At the r²SCAN-D4//ωB97X-D3(BJ) level, the gas-phase oxidative addition of N<sub>2</sub>H<sub>4</sub> to the Ir amidinate Ir(Me-amd)(CO)<sub>2</sub> to give Ir(Me-amd)(NH<sub>2</sub>)<sub>2</sub>(CO)<sub>2</sub> (Me-amd: N,N'-dimethylacetamidinate) (remark: the same calculation in ωB97M-V missed its lab check on transition metals' reaction enthalpies) shows a reaction enthalpy ΔH<sub>r</sub> (298 K) of -71.2 kJ mol⁻¹.

According to PBE0-D3(BJ)//ωB97X-D3(BJ), the homogeneous gas-phase protolytic reaction between TaFI<sub>4</sub> and HF producing TaF<sub>2</sub>I<sub>3</sub> and HI (remark: the same calculation in ωB97M-V missed its lab check on transition metals' reaction enthalpies) has a reaction enthalpy ΔH<sub>r</sub> (298 K) of -45.3 kJ mol⁻¹.

At the PW6B95-D3(BJ)//ωB97X-D3(BJ) level, the ligand redistribution GeH(CH<sub>3</sub>)<sub>3</sub>(g) + Al(CH<sub>3</sub>)<sub>3</sub>(g) → Ge(CH<sub>3</sub>)<sub>4</sub>(g) + AlH(CH<sub>3</sub>)<sub>2</sub>(g) (remark: not checked against measurements) shows a reaction enthalpy ΔH<sub>r</sub> (298 K) of 12.1 kJ mol⁻¹.

According to CCSD(T)//ωB97X-D3(BJ), the gas-phase conversion of IrCl3 to Ir(SiHCl2)Cl2 via silylation by SiH2Cl2 with release of HCl (remark: not checked against measurements; a large T1 diagnostic; strong spin-orbit coupling is left out) has a reaction enthalpy ΔH<sub>r</sub> (298 K) of -91.1 kJ mol⁻¹.

According to ωB97M-V//ωB97X-D3(BJ), the gas-phase oxidative addition of CH<sub>3</sub>CH<sub>2</sub>I to Pt(CH<sub>2</sub>CHCH<sub>2</sub>)<sub>2</sub> to form Pt(CH<sub>2</sub>CHCH<sub>2</sub>)<sub>2</sub>(C<sub>2</sub>H<sub>5</sub>)I (remark: this method missed its lab check on transition metals' reaction enthalpies) has a reaction enthalpy ΔH<sub>r</sub> (298 K) of -7.0 kJ mol⁻¹, a ΔG<sub>rxn</sub> (100 °C, 1 bar) of 60.2 kJ mol⁻¹, a ΔG<sub>rxn</sub> (200 °C, 1 bar) of 78.5 kJ mol⁻¹, a ΔG<sub>rxn</sub> (300 °C, 1 bar) of 96.7 kJ mol⁻¹ and a ΔG<sub>rxn</sub> (400 °C, 1 bar) of 114.8 kJ mol⁻¹.

According to PBE0-D3(BJ)//ωB97X-D3(BJ), the homogeneous gas-phase protolytic reaction between Sc(NH<sub>2</sub>)<sub>2</sub>Br and NH<sub>3</sub> producing Sc(NH<sub>2</sub>)<sub>3</sub> and HBr (remark: the same calculation in ωB97M-V missed its lab check on transition metals' reaction enthalpies) has a reaction enthalpy ΔH<sub>r</sub> (298 K) of 128.6 kJ mol⁻¹.

At the PBE0-D3(BJ)//ωB97X-D3(BJ) level, the gas-phase protolysis RhF6 + (CH3)2NNH2 → Rh(CH3N(CH3)NH)F5 + HF (remark: the same calculation in ωB97M-V missed its lab check on transition metals' reaction enthalpies; a species has a lower, rearranged form) shows a reaction enthalpy ΔH<sub>r</sub> (298 K) of -370.7 kJ mol⁻¹.

At the PBE0-D3(BJ)//ωB97X-D3(BJ) level, the gas-phase protolysis ScCp2Cl + HI → ScCp2I + HCl (remark: the same calculation in ωB97M-V missed its lab check on transition metals' reaction enthalpies) shows a reaction enthalpy ΔH<sub>r</sub> (298 K) of -2.2 kJ mol⁻¹.

At the ωB97M-V//ωB97X-D3(BJ) level, the gas-phase protolysis SiH2I2 + (CH3)2NNH2 → SiH2INHN(CH3)2 + HI shows a reaction enthalpy ΔH<sub>r</sub> (298 K) of 5.3 kJ mol⁻¹, a ΔG<sub>rxn</sub> (100 °C, 1 bar) of 14.0 kJ mol⁻¹, a ΔG<sub>rxn</sub> (200 °C, 1 bar) of 16.6 kJ mol⁻¹, a ΔG<sub>rxn</sub> (300 °C, 1 bar) of 19.1 kJ mol⁻¹ and a ΔG<sub>rxn</sub> (400 °C, 1 bar) of 21.5 kJ mol⁻¹.

According to r²SCAN-D4//ωB97X-D3(BJ), the ligand redistribution WH<sub>3</sub>(O)F(g) + BH<sub>3</sub>(g) → WH<sub>4</sub>(O)(g) + BH<sub>2</sub>F(g) (remark: not checked against measurements) has a reaction enthalpy ΔH<sub>r</sub> (298 K) of 54.2 kJ mol⁻¹.

At the PBE0-D3(BJ)//ωB97X-D3(BJ) level, the gas-phase protolysis Nb((CH3)3CN)(N(CH3)2)3 + H2O2 → Nb((CH3)3CN)(N(CH3)2)2(OOH) + HN(CH3)2 (remark: the same calculation in ωB97M-V missed its lab check on transition metals' reaction enthalpies) shows a reaction enthalpy ΔH<sub>r</sub> (298 K) of -61.9 kJ mol⁻¹.

At the CCSD(T)//ωB97X-D3(BJ) level, the ligand redistribution MoO<sub>2</sub>F<sub>2</sub>(g) + BCl<sub>3</sub>(g) → MoO<sub>2</sub>ClF(g) + BCl<sub>2</sub>F(g) (remark: not checked against measurements) shows a reaction enthalpy ΔH<sub>r</sub> (298 K) of -67.0 kJ mol⁻¹.

According to CCSD(T)//ωB97X-D3(BJ), the homogeneous gas-phase protolytic reaction between SiH<sub>2</sub>I<sub>2</sub> and H<sub>2</sub>O<sub>2</sub> producing SiHI<sub>2</sub>OOH and H<sub>2</sub> has a reaction enthalpy ΔH<sub>r</sub> (298 K) of -80.1 kJ mol⁻¹.

At the PW6B95-D3(BJ)//ωB97X-D3(BJ) level, gas-phase Rh(hfac)(CO)<sub>2</sub> + H<sub>2</sub>O<sub>2</sub> ⟶ Rh(OOH)(CO)<sub>2</sub> + Hhfac (Hhfac: hexafluoroacetylacetone (enol), hfac: hexafluoroacetylacetonate) (remark: the same calculation in ωB97M-V missed its lab check on transition metals' reaction enthalpies) shows a reaction enthalpy ΔH<sub>r</sub> (298 K) of 98.6 kJ mol⁻¹.

At the PW6B95-D3(BJ)//ωB97X-D3(BJ) level, the gas-phase oxygen transfer Ir(CH2CHCH2)(CO)3 + N2O → IrO(CH2CHCH2)(CO)3 + N2 (remark: the same calculation in ωB97M-V missed its lab check on transition metals' reaction enthalpies; a species has a lower, rearranged form) shows a reaction enthalpy ΔH<sub>r</sub> (298 K) of 13.5 kJ mol⁻¹.

At the PBE0-D3(BJ)//ωB97X-D3(BJ) level, the ligand redistribution Ta(CH<sub>3</sub>)<sub>2</sub>Cl<sub>3</sub>(g) + Al(CH<sub>3</sub>)<sub>3</sub>(g) → Ta(CH<sub>3</sub>)<sub>3</sub>Cl<sub>2</sub>(g) + Al(CH<sub>3</sub>)<sub>2</sub>Cl(g) (remark: not checked against measurements) shows a reaction enthalpy ΔH<sub>r</sub> (298 K) of -17.9 kJ mol⁻¹.